[transition-state theory on r²SCAN+rVV10 (no better than guessing on published processes)] bare TiN(100) vs. a-HfO₂, σ(OH) = 6.7 nm⁻², initial uptake of tetrakis(dimethylamido)hafnium after the inhibitor butylphosphonic acid (100 Pa; a full layer wherever it stays), precursor at 10 Pa (remark: this method missed its lab check on sticking probabilities; first steps on ideal surfaces, not a film's selectivity; one patch of a glass that a learned potential made; this approach missed its lab check on selectivity; uptake on HfO2 is rough; uptake on TiN(100) may be too low): log10 of the uptake rate on TiN(100) over that on HfO2 (150 °C) = -74.0, log10 of the uptake rate on TiN(100) over that on HfO2 (250 °C) = -59.8, log10 of the uptake rate on TiN(100) over that on HfO2 (350 °C) = -50.1